near-interface Ga dangling bond with three As back-bonds at Al2O3/In0.5Ga0.5As(110), 0.8 Å into the In0.5Ga0.5As from interface 2, the lower (110) face of In0.5Ga0.5As against Al2O3, total charge 0, reaction: Ga• + HF → Ga-F + H
functional: HISS
remark: one path at one site in one model; not checked against measurements
reaction energy for infinitely separated reactants and products: 0.56 eV

baddeleyite (ZrO2), H(i)-La(Zr) complex, charge -1, spin 1/2, about C1 symmetry, nucleus: Zr with 7 O at 2.09 to 2.27 Å, 3.32 Å from the atom with the most spin
functional: DD-PBE0 on HSE06 geometries
remark: not checked against measurements; this charge is never the stable one; the sign means little, as η is near 1
quadrupolar coupling constant of ⁹¹Zr: -18.7 MHz

subsurface interstitial O under the N-terminated ε-TaN(10-11) surface, 1.2 O atoms/nm², most stable site up to 2.15 Å deep
functional: BEEF-vdW on rescaled rev-vdW-DF2 geometries
remark: the same calculation in rev-vdW-DF2 missed its lab check on pure metals; metastable, as a structure with a displaced host atom lies lower
absorption energy (O referenced to gas-phase H2O − H2, negative = exothermic): 0.39 eV
relative energy (on-surface oxygen taken as zero): 2.64 eV

the reaction Ru(cyclo[CH2CHCHCHCHCH])* → Ru* + cyclo[CH2CHCHCHCHCH]* on Ru(10-15) precovered with 11.8 O per nm², 1.35 nm² cell
functional: optB88-vdW//rev-vdW-DF2
remark: the same calculation in rev-vdW-DF2 missed its lab check on clean surfaces' barriers; the layer rearranges into a higher form than its reference, and a lower one may exist; an adsorbed state may be short-lived; the barrier may be too high, as the path starts above the reactants' lowest state; the search may have missed a lower arrangement of the layer; a lower path may have been missed; only an estimate, as no saddle converged
reverse activation barrier from the separately adsorbed products: 1.48 eV

outward diffusion of H at the Al-terminated θ-CuAl2(001) surface, 1.4 H atoms/nm², from its most stable site up to 2.15 Å deep to that on the surface
functional: BEEF-vdW on rescaled rev-vdW-DF2 geometries
remark: not checked against measurements
zero-point-exclusive overall barrier height: 0.36 eV

boron-doped amorphous silica (4 B per 15 Si, Si30B8O72 supercell), reaction B-O + H2 → B-H + H-O of one molecule with one B-O bond, single representative site, bond length 1.37 Å, bond angle 118° at the leaving O, nearest neighbors 3 O for the attacked B and 1 B and 1 Si for the leaving O
functional: PBE0-D3(BJ) on r²SCAN+rVV10 geometries
remark: the glass is a bond-switching model; the attacked bond doesn't fully break
calculated transition-state band gap at Γ: 8.06 eV
calculated Γ-point electronic gap of the cell in the reaction's final state: 7.47 eV

aqueous conversion of [Hg(SO4)2(H2O)4]²⁻ (octahedral, singlet, ligand bound by 2 sulfuryl O) to [Hg(SO4)2(H2O)3]²⁻ (square pyramidal, singlet, ligand bound by 2 sulfuryl O), balanced by liquid water; ligand, in any protonation state: sulfate
functional: r²SCAN-D4/SMD//B3LYP-D4 with no outer waters
remark: not checked against measurements
standard-state Gibbs free energy change (25 °C): -8.5 kJ mol⁻¹

Re [P63/mmc]
functional: PBEsol + non-self-consistent spin-orbit coupling on rescaled r²SCAN geometries
remark: not checked against measurements
bulk ballistic G/A along [10-10] (T = 300 K): 0.974 ×10¹⁵ S/m²

a-InGaZnO4 with 6.9 surface OH sites per nm², band of the Ga-O stretch of OH bonded to Ga and In (2 modes per cell) at the reacting site after the step O-GaMe2* + H2O → O-GaMe(OH)* + CH4 (earlier: GaMe3 binds at O-H and loses Me as CH4), A_cell = 1.2 nm²
functional: r²SCAN+rVV10
remark: not checked against measurements; one small patch, and a learned potential made the glass; the product may have lower forms
IR intensity per cell from the dynamic dipole normal to the surface: 75 km/mol

reaction Al(N(CH3)2)(acac)* → Al(acac)* + N(CH3)2* on Al-terminated Ni2Al3(10-11), acac: acetylacetonate
functional: rev-vdW-DF2
remark: this method puts whole depositions too far uphill
reaction energy relative to isolated adsorbed species, without coadsorbate interactions: 0.08 eV

a-GaZnO (Ga:Zn = 1:5), O atom (bonded to 1 Ga and 2 Zn; 3.51 Å from the defect) at an O vacancy (charge 0; the missing O was bonded to 2 Ga and 1 Zn; nearest metals Ga at 1.6 Å, Ga at 1.8 Å, Zn at 2.5 Å, Zn at 3.0 Å and Zn at 3.4 Å)
functional: r2SCAN
remark: not checked against measurements; a learned potential made the glass; with the core hole its sign may differ
ΔE_B(O 1s, initial state) with respect to the pristine-film O average: 0.18 eV
initial-state contribution to the O 1s binding energy shift, referenced to the same atom with no defect present: 0.34 eV

wet-etch step in which HF in water breaks the Si-O bond of the SiO2 cluster model SiF3-OSi(OH)3, 1 M etchant, 2 more waters treated explicitly, associative channel
functional: ωB97M-V/SMD//B3LYP-D4
remark: this method missed its lab check
G_rel of the product complex (25 °C, reference: infinitely separated reactants): 14.9 kJ mol⁻¹

non-crystalline Ga2O3, Ga atom (bonded to 5 O; to 4 O without the defect; 2.85 Å from the defect) at interstitial H (charge -1; as a hydroxyl; nearest metals Ga at 2.4 Å, Ga at 2.5 Å, Ga at 2.6 Å, Ga at 2.6 Å and Ga at 2.9 Å)
functional: LAK on r²SCAN geometries
remark: such values missed their lab check; a learned potential made the glass; metals trap two of the electrons; includes a lasting rearrangement of the glass; the sign means little, as η is near 1
⁷¹Ga quadrupolar coupling constant C_Q: 8.0 MHz

the gas-phase ion-pair formation e⁻ + SnMe3Et → SnMe2Et⁺ + CH3⁻ + e⁻
functional: CCSD(T)//ωB97X-D3(BJ)
remark: not checked against measurements
E_th (thermochemical, 0 K): 9.24 eV

interstitial O atom in the vicinity of the a-HfO2/a-InGaZn4O7 interface, within the a-InGaZn4O7 film, 5.1 Å away from interface no. 2, (2 Ga, 2 Zn)-coordinated at net charge 0, (2 Ga, 2 Zn)-coordinated at net charge -2
functional: TASK
remark: one site in one model; the glass itself may hold the carrier; the defect moves or rebonds away from this site; the same calculation in HSE06 missed its lab check
0/-2 trap level above the valence band edge of amorphous InGaZn4O7: 0.66 eV

amorphous ZrO2/amorphous Al2O3 heterostructure, Zr atom (bonded to 6 O at 1.94 to 2.64 Å; 2.1 Å from the defect's centre; 4.6 Å into the amorphous ZrO2 from the interface) at an O vacancy (charge +1; spin moment 1 μB; 5.7 Å into the amorphous ZrO2 from the interface) in a stack
functional: HSE06 ΔSCF
remark: atoms' shifts narrowly missed their lab check; one small model of the interface; the mean of any spin-split line; includes a move of the unpaired electrons, which photoemission may not show
ΔE_B(Zr 3d) referenced to the average line position inside the a-ZrO2 layer without the defect: -0.46 eV